When a surface Ge atom (bonded to H, Si and Ge, and to In of the adsorbate; 0.2 Å above the adsorbate-free surface's top heavy atom; one of 2 alike) beside reacted InMe3 (split into CH3In (on Ge) and 2 × CH3 (on Si)) on (2×1)-reconstructed Si0.5Ge0.5(100) with each dimer atom capped by a single H (at a coverage of 0.82/nm²) is calculated with r²SCAN+rVV10 (remark: one random arrangement of the alloy; other products may be lower), the bond length d(Ge-H) is 1.55 Å, the bond length d(Ge-Si) is 2.37 Å, the d_Ge-Ge is 2.51 Å and the germanium–indium bond distance to the adsorbate is 2.73 Å.